Task: estimate the PET-OMat-S (machine-learned potential) result for Ti3MoWAl [I4/mmm].
Answer: volume 16.2 Å³/atom

Task: estimate the PET-OMat-S (machine-learned potential) result for GeSi2 [Imma].
Answer: volume 21.4 Å³/atom